{"compound": "gaseous CrH2⁻", "system": "sextet, anion of: chromium dihydride", "method": "ωB97X-D3(BJ)", "Cr–H distance (center to ligand) [Å]": 1.820, "∠H–Cr–H [°]": 180}